At the PBEsol+D3(BJ) level, Ca₂BiSbO₆ (space group #148) (remark: doubtful) shows a hole mass (harmonic mean over directions) of 1.958 m_e.
According to r2SCAN, PdNi4Zn5 (space group P4/mmm) has a volume of 12.0 Å³/atom.
At the WC level, SnHfO3 (space group R3m) shows a volume of 14.3 Å³/atom.
At the HSE03 level, Ni₂B (nickel boride) (space group #140) (-1% biaxial strain parallel to (001)) shows a density of states within about 0.2 eV of the Fermi level of 0.393 states/eV per atom, an energy relative to the unstrained cell of 2.558 meV/atom and a mean in-plane stress, positive in tension of -5.169 GPa.
According to PBEsol, CaScTeSe (space group #160) has a theoretical band gap of 0.00 eV.
At the r²SCAN+D3(BJ) level, Na₂LiBrI₂ (space group #63) shows an electron effective mass of 0.31 m_e.
According to PBEsol, Cu₂CdZnO₄ (copper cadmium zinc oxide) (space group #121) has a lowest optical phonon at the zone centre (negative if imaginary) of 100.0 cm⁻¹.
According to SevenNet-l3i5 (machine-learned potential), In₄AlN₅ (indium aluminum nitride) (space group #44) has a volume of 14.9 Å³/atom.